We ran r²SCAN+rVV10 on BeCd3Se4 (space group P-43m, No. 215) and found that its bulk modulus is 60 GPa. We ran DFT (r2SCAN) on SnZn12 (space group I4/mmm, No. 139) and found that its bulk modulus is 80 GPa. We ran DFT (r2SCAN) on As4CdGa4S (space group R3m, No. 160) and found that its bulk modulus is 70 GPa. When S4Zr3 (space group Cmmm, No. 65) is calculated with DFT (r2SCAN), the bulk modulus is 103 GPa. We ran DFT (r2SCAN) on ordered Sn0.25Ge0.75O2 (space group Immm, No. 71) and found that its bulk modulus is 234 GPa. When Co2NbO24P6Ti3 (space group R3, No. 146) is calculated with r²SCAN+U, the bulk modulus is 131 GPa. We ran DFT (r2SCAN) on BiCZr2 (space group P63/mmc, No. 194) and found that its bulk modulus is 128 GPa. We ran r²SCAN+rVV10 on Ba4RhPd (space group C2/c) and found that its bulk modulus is 12 GPa. We ran DFT (r2SCAN) on LaFeCo2 (space group R-3m) and found that its bulk modulus is 85 GPa. When lithium superoxide (space group P21/c, No. 14) is calculated with DFT (r2SCAN), the bulk modulus is 36 GPa. We ran r²SCAN+rVV10 on Cl11CsHg5 (space group C2/m, No. 12) and found that its bulk modulus is 16 GPa. When MgAl2(AsO4)2(OH)2·8H2O (space group P-1) is calculated with DFT (r2SCAN), the bulk modulus is 57 GPa. We ran DFT (r2SCAN) on AuPtSr5 (space group P21/m, No. 11) and found that its bulk modulus is 20 GPa. We ran DFT (r2SCAN) on Ag2Ge2Sm (space group I4/mmm, No. 139) and found that its bulk modulus is 93 GPa. Experiment gives GeS (alpha-SnS type, Pnma) a bulk modulus of 40.7 GPa. We ran r²SCAN+rVV10 on germanium(II) sulfide (space group P3m1, No. 156) and found that its bulk modulus is 26 GPa. We ran DFT (r2SCAN) on Ga5Rh2 (space group C2/c, No. 15) and found that its bulk modulus is 113 GPa. We ran DFT (r2SCAN) on BiOsSe (space group P21/c, No. 14) and found that its bulk modulus is 131 GPa. When HfCoIr (space group Imma) is calculated with DFT (r2SCAN), the bulk modulus is 222 GPa. When Sc5CoGa4 (space group P4/mmm) is calculated with DFT (r2SCAN), the bulk modulus is 87 GPa. We ran DFT (r2SCAN) on As2BaNiRh (space group I-4m2, No. 119) and found that its bulk modulus is 70 GPa. When CoRh3Zr4 (space group Pm, No. 6) is calculated with DFT (r2SCAN), the bulk modulus is 155 GPa. When GeO6SeSr (space group P-31c, No. 163) is calculated with DFT (r2SCAN), the bulk modulus is 121 GPa. We ran DFT (r2SCAN) on Ga3Os (space group P42/mnm, No. 136) and found that its bulk modulus is 136 GPa. When Bi2Sn2Y5 (space group Cmce, No. 64) is calculated with r²SCAN+rVV10, the bulk modulus is 62 GPa.